NaLiRaSnS<sub>4</sub> (I-4) by mBJ (remark: doubtful) → orientationally averaged effective hole mass (harmonic average) 1.905 m_0
MgSnTe<sub>2</sub> (P4/nmm) by GGA-PBEsol (remark: doubtful) → index of refraction n for 589 nm light 4.014
Sn<sub>2</sub>PtSe<sub>6</sub> (C2/m), +1% equibiaxial strain in (001) by rev-vdW-DF2 → volume per atom 24.6 Å³ per atom
CuPdSn<sub>6</sub> (R-3) by r²SCAN → bulk modulus 66 GPa
TaFeTe2 (P3m1), spins up-up-down by PBEsol+SOC → total magnetic moment per atom 0.07 μB per atom
Zn<sub>3</sub>STe<sub>2</sub> (Imm2) by HSE → theoretical bandgap energy 2.12 eV
Cs<sub>2</sub>NiBrCl<sub>5</sub> (I4mm), +2.4% biaxial strain in (001), no Poisson relaxation by sX-LDA (remark: doubtful) → orientationally averaged effective hole mass (harmonic average) 2.191 m_0
MnLa<sub>2</sub>C<sub>2</sub> (I4/mmm) by MACE-MPA-0 (machine-learned potential) → elastic tensor component C<sub>44</sub> 48.07 GPa, Poisson's ratio ν<sub>H</sub> in the Hill approximation 0.250, polycrystalline longitudinal elastic wave velocity v<sub>l</sub> 4.787 km s⁻¹, polycrystalline transverse sound velocity 2.763 km s⁻¹, Debye temperature Θ<sub>D</sub> from the average sound velocity 337.0 K
CdCoOS (P4/nmm) by MS2 → total magnetic moment per atom 0.61 μB per atom
Pd<sub>2</sub>CrTe<sub>4</sub> (C2/m), 90° spiral spin structure by HSE → theoretical bandgap energy 0.00 eV
Na2LiAg3C6 (R32) by GGA-PBEsol (remark: doubtful: two programs disagree under PBEsol) → theoretical bandgap energy 1.95 eV
C14H6Mn2O6 (P-1), at 1.5 GPa by r2SCAN+D3(BJ) (remark: doubtful) → orientationally averaged effective hole mass (harmonic average) 9.240 m_0
Zr<sub>3</sub>Ti<sub>3</sub>Sn<sub>2</sub> (P-6m2) by LDA → mean density of states in a window of roughly ±0.2 eV centred on E<sub>F</sub> 1.040 states/eV per atom
Ga<sub>2</sub>SeS (P2/m), uniaxially strained by -0.5% along [010] by GGA-PBEsol → largest Ga–ligand distance in the first coordination shell 2.523 Å, average Poisson strain 0.202 %
Sc<sub>4</sub>RhCo<sub>2</sub>Hg (R-3m), +2.4% biaxial strain in (0001), no Poisson relaxation by HSE → theoretical bandgap energy 0.00 eV
Li8Sn (I4/mmm) by r²SCAN → volume per atom 19.3 Å³ per atom